beryllium (space group #194), under uniaxial strain of -1.2% in the [0001] direction by DFT (r2SCAN) → density of states within about 0.2 eV of the Fermi level 0.059 states/eV per atom, Drude plasma energy (mean over directions) 6.072 eV, Drude plasma energy (in the basal plane) 6.528 eV, Drude plasma energy (along c) 5.036 eV, resistivity times mean free path, ρλ (mean over directions) 18.12 10⁻¹⁶ Ω m², resistivity times mean free path, ρλ (in the basal plane) 16.08 10⁻¹⁶ Ω m²
LaPd2Ga2 (space group #139) by PET-OMAD-S (machine-learned potential) (remark: doubtful: it relaxed to a cell whose proportions differ from the given one's by over 8%) → shear modulus (Hill average) 15.72 GPa, Young's modulus (Hill average) 44.63 GPa, elastic constant C11 94.90 GPa, elastic constant C12 88.77 GPa, elastic constant C13 90.44 GPa, elastic constant C33 113.9 GPa
HfNbC2 (space group #123), 1/1 superlattice by DFT (r2SCAN) → resistivity at 300 K 23 μΩ cm
rutile SnO2 (space group P42/mnm) by DFT-PBE → hole mass (harmonic mean over directions) 1.514 m_e